DFT results

At the r2SCAN meta-GGA level, Hf4TaRu5 (P4/mmm) shows an average volume per atom of 16.6 Å³ per atom. At the r2SCAN+rVV10 level, ZnBeSe2 (Pna21) shows a magnetization M of 0.00 Bohr magnetons per atom. At the HSE06 hybrid DFT level, Mg7Al22O40 (Cm) shows a calculated min. direct gap of 4.75 eV, a mass density of 3.61 g/cm3 and a formation energy with respect to competing phases of 31 meV per atom. According to r2SCAN meta-GGA, a neutral Mg monovacancy in Ca2Mg12Pt7 (P-6) has a M_tot(with vacancy) − M_tot(pristine) of 0.00 Bohr magnetons. At the r2SCAN meta-GGA level, the (211) ThAg2Cd surface (Fm-3m) shows an E_surf of 1.20 J m⁻². According to r2SCAN+rVV10, Pd2TlTe (Pbcm) has a formation enthalpy of -0.31 eV/atom. According to DFT (PBEsol), CuMnCl3 (R-3) has a magnetization M of 0.00 Bohr magnetons per atom. According to the study of adsorption in HSE06 (starting from r2SCAN's structures), the (112) Ga2SbP surface (P-4m2) has a hydrogen adsorption energy calculated with the HSE06 hybrid functional of 0.27 eV. At the HSE06 hybrid DFT level, ABW-type RbAlSiO4 shows a calculated energy gap of 6.25 eV. At the r2SCAN meta-GGA level, NaMoN2 (Pbca) shows a shear elastic modulus of 23 GPa and an elastic modulus of 62 GPa. According to r2SCAN meta-GGA, NaBa16Cu31O32 (C2/m) has a magnetization M of 0.00 Bohr magnetons per atom. According to r2SCAN meta-GGA, Mn2Fe3Al4 (I4/mmm) has a formation enthalpy of -0.21 eV/atom. According to the study of a defect (r2SCAN, against HSE06's band edges), Ni on the Cu site in Cu2HgGeSeS3 (Cm) has a defect formation energy at mid-gap under the most favorable growth conditions of 0.59 eV. At the r2SCAN+rVV10 level, Cu2MgSiTe4 (I-4) shows a formation enthalpy of -0.30 eV/atom. At the r2SCAN meta-GGA level, the (201) surface of Bi12CuIn3O28 (C2) (remark: may be polar) shows an E_surf of 0.68 J m⁻². According to r2SCAN+rVV10, Y4SnN3 (P63/mmc) has a shear elastic modulus of 88 GPa and an elastic modulus of 214 GPa.